Calculated properties

crystal, case, theory, remark, result
diamond (C), "substitutional Be impurity paired with a substitutional O impurity, charge -1, Cs symmetry, atom: the defect's Be, with 1 O and 3 C as neighbours", RPBE at r2SCAN's lattice, -, highest single-atom vibrational wavenumber with all other atoms frozen 1001 cm-1
bare α-Al2O3(0001), "recoil ejection of O from the surface, kick 50° from the outward normal at a random open azimuth to the O atom, which has 3 O-Al bonds to the surface and lies 0.14 Å below the highest atom, 1.37 nm² cell at 0 K, one trajectory after a recoil of 15.08 eV", r2SCAN molecular dynamics, -, "maximum restoring force on the O atom 2.23 eV/Å; upward shift of the oxygen atom where the force is largest 1.03 Å; emission angle with respect to the normal at the moment the oxygen escapes the surface 34 deg; lateral KE of the ejected O as it comes clear 0.84 eV; lattice kinetic energy as the departing O atom clears the slab 1.37 eV; max atomic displacement (slab atoms, at the time of O escape) 0.99 Å"
the gas-phase protolysis Ru(MeCp)2 + N2H4 → Ru(NH2NH)(MeCp) + MeCpH, MeCpH: 1-methylcyclopentadiene, ωB97X-D3(BJ), -, "ΔrS(298 K, 1 bar) 48.5 J/(mol K); zero-point energy correction to the reaction enthalpy -6.5 kJ mol⁻¹"
"a rearranged form of fluorinated wurtzite ZnO(10-10), with F, after adsorbing 0.7 HF per nm²", 1.34 nm² cell, rev-vdW-DF2//r2SCAN+rVV10, "a rebuilt layer, which a real surface needn't reach", "change in vacuum level on surface modification, aligned to the potential in the slab interior -0.03 eV"
α-GaN, "Mo interstitial, charge +2, spin 1, about Cs symmetry, nucleus: Ga with 4 N at 1.94 to 1.96 Å, 3.68 Å from the atom with the most spin, mean of 2 alike", r2SCAN on HSE06 geometries, -, nuclear quadrupole coupling constant (NQCC) of gallium-69 6.30 MHz; spin density integrated over the atom's Voronoi cell 0.008 electrons
(001)Si/SiO₂ structure, O atom (bonded to 1 Si at 1.60 Å and 1 Al at 1.68 Å with an angle of 121°; bonded to the added Al; 4.3 Å into the amorphous SiO2 from the interface) at a Si dangling bond (backed by three O) with Al in place of the Si (charge 0; 3.2 Å into the amorphous SiO2 from the interface) in a stack, PBEsol ΔSCF on HSE06 geometries, atoms' shifts narrowly missed their lab check; one small model of the interface, "core-level shift (CLS) of O 1s from its mean binding energy inside the pristine (defect-free) amorphous SiO₂ -0.72 eV; oxygen 1s chemical shift excluding final-state screening, referred to the average photoemission line inside the amorphous SiO₂ film without the defect -0.54 eV; final-state contribution to the O 1s core-level shift relative to the mean line inside defect-free amorphous SiO₂ -0.18 eV"
a single Sb adatom at a close-packed step of Rh(100), -, transition-state theory on PBEsol, the same calculation in r2SCAN+rVV10 missed its lab check on barriers, adatom jump rate per path on the terrace at 25 °C 3.8e-06 s⁻¹; adatom jump rate per path on the terrace at 100 °C 0.015 s⁻¹; adatom jump rate per path on the terrace at 250 °C 180 s⁻¹; adatom jump rate per path on the terrace at 400 °C 34000 s⁻¹
4H-SiC, "Mg atom occupying a Si lattice site paired with the C self-interstitial, 4H polytype, charge -1, spin 1/2, on the quasi-cubic site of Si, about Cs symmetry, nucleus: Si with 4 C at 1.82 to 1.91 Å, 3.28 Å from the atom with the most spin, mean of 2 alike", r2SCAN on HSE06 geometries, "rough, as it's sensitive to the k-mesh; the isotropic part lacks core polarization", isotropic HFCC of ²⁹Si -12.3 MHz; ²⁹Si dipolar hyperfine coupling T (A∥ = a_iso + 2T) -0.10 MHz
one Ti atom on free-standing pristine monolayer 1H-MoSe2, -, r2SCAN+rVV10, "this method missed its lab check; the saddle is unconfirmed; the highest hop lies on one face, not in the crossing", "saddle-point energy for passing through, measured from the free-atom limit -1.41 eV"
gaseous MeNHNH2, name: methylhydrazine, binary-encounter-Bethe (BEB) theory on G0W0 levels//ωB97X-D3(BJ), this method missed its lab check, peak total electron-impact ionisation cross-section 8.44 Å²
o-Hf₀.₅Zr₀.₅O₂(100) on a-SiO₂, added Al atom (bonded to 4 O at 1.75 to 1.85 Å; 0.9 Å into the orthorhombic Hf0.5Zr0.5O2 from the interface) at an O vacancy with 2 Al in place of Zr and Hf beside it (charge 0; 1.2 Å into the orthorhombic Hf0.5Zr0.5O2 from the interface) in a stack, PBEsol ΔSCF on HSE06 geometries, atoms' shifts narrowly missed their lab check; one small model of the interface; the alloy is an ordered stand-in, "core-level Al 2p binding energy (from the valence band maximum of orthorhombic Hf0.5Zr0.5O2, calibrated to one measured line) 72.76 eV"
the gas-phase ligand exchange Sc(N(CH3)2)3 + SiH2Cl2 → Sc(N(CH3)2)2Cl + SiH2ClN(CH3)2, -, ωB97X-D3(BJ), -, "ΔrS(298 K, 1 bar) 10.8 J/(mol K); zero-point energy correction to the reaction enthalpy 5.1 kJ mol⁻¹"